trigonal In5ScN6 in P31m, #157 by DFT (PBEsol) => conduction-band effective mass 0.12 m₀